Calculated properties

* Cs2TaVBr6 (P-3m1, no. 164): r2SCAN+U volume 32.3 A^3/atom
* Np2Tc3Si4 (P21/c): r²SCAN heat of formation -0.65 eV atom⁻¹
* NpOsPt (P3m1, no. 156): GGA-PBE magnetic moment 1.22 μB per atom
* SrCO3 (P213, no. 198): HSE computed energy gap 6.48 eV